Simulation summary

## a-SiO2 (4.1 OH/nm²), etch step (*O)2SiF2 + HCl(g) + NH3(g) → (*O)SiClF2 + *OH + NH3(g) (HCl breaking the Si-O back bond, with NH3 as the proton's relay; once the site has reacted with 1 HF), central Si with r(Si–F) = 1.57, 1.58 Å and r(Si–O) = 1.60, 1.61 Å before reaction, scissile bond 1.61 Å, A_cell = 1.45 nm²
r²SCAN+rVV10 results
remark: one patch of a glass that a learned potential made; one site of one small amorphous model; the surface is metastable, as it has a lower form
position of the slab's highest filled level prior to reaction, with the vacuum level set to zero: -8.03 eV
slab conduction band minimum (CBM) including surface states, relative to vacuum, before reaction: -1.70 eV
top of the slab's occupied states relative to vacuum at the end of the step, with any evolved gas removed: -8.23 eV
vacuum-aligned lowest unoccupied level of the product slab, free of gaseous products: -1.81 eV

## clean (2×2) adatom-reconstructed Si(111) surface, with rest atoms, after uptake of 2.6 H atoms/nm², 1.53 nm^2 surface supercell
HSE06//r²SCAN+rVV10 results
remark: a rebuilt layer, which a real surface needn't reach; r2SCAN+rVV10 missed its lab check on level shifts
VBM position of the slab on the absolute vacuum scale: -4.73 eV
conduction band minimum of the slab relative to vacuum: -3.82 eV